Calculated properties

Calculations on Pd7Ti (Fm-3m, no. 225) with HSE06 hybrid DFT yield a lowest q = 0 optical phonon frequency ν_opt (minus sign if imaginary) of -67.73 cm-1.
Calculations on Al3PAsSb (Cm, no. 8) with DFT (PBEsol) (remark: doubtful) yield an average high-frequency dielectric constant of 10.16 and a directionally averaged long-wavelength refractive index of 3.187.